Calculations on Ni₂MgO₃ [C2/m] with HSE (remark: doubtful) yield an electron effective mass of 1.43 m_e.